* SrCaNF (R3m), Co replacing Ca: r²SCAN with HSE06 band edges PL band width W(300 K) for hole capture by the 0 state 0.54 eV
* ZrCuGe2 (P4/nmm), dilute Ga solute: r²SCAN (remark: it replaces Cu; with a chemical potential of -0.12 eV for the replaced atom) solution enthalpy referenced to the pure solute element -0.27 eV